[DFT-PBEsol] AlIn3P2Sb2 (space group Fmm2): energy of mixing from In2PSb and Al2PSb in the P-4m2 structure = 0.844 meV/atom